{"formula": "Zr3Fe2Cu", "sg": "P4/mmm, no. 123", "xc": "EAM (force field)", "second-order elastic constant C44 [GPa]": 82.46, "Hill-averaged Poisson ratio": 0.330, "v_L (polycrystal) [km/s]": 5.042, "v_t (polycrystal) [km/s]": 2.539, "Debye temperature derived from elastic moduli [K]": 337.6}
{"formula": "CsBrF", "sg": "I4/mmm, no. 139", "xc": "SevenNet-l3i5 (machine-learned potential)", "second-order elastic constant C44 [GPa]": 3.87, "Hill-averaged Poisson ratio": 0.310, "v_L (polycrystal) [km/s]": 2.307, "v_t (polycrystal) [km/s]": 1.211, "Debye temperature derived from elastic moduli [K]": 125.7}